DFT results

At the RPBE//rev-vdW-DF2 level, the reaction MoO2I2* + B* → MoO2I* + BI* on Mo(321) (remark: only an estimate, as no saddle converged; the top lies below the separated reactants or products) shows an activation barrier with respect to the separately adsorbed reactants of 0.30 eV.
At the RPBE//rev-vdW-DF2 level, the elementary step *RuF5 + *BH2 → *RuF4 + *BH2F on the Ru(0001) surface (remark: further bonds break past the saddle) shows an activation barrier with respect to the separately adsorbed reactants of 0.46 eV.